DFT results

* TaP (103)/Y2Si2O7 (110) stack: r2SCAN+rVV10 with HSE06 band edges (remark: this method failed a lab check: a barrier's change between two metals on one substrate) barrier height ΦBn 2.25 eV, barrier height ΦBp 4.37 eV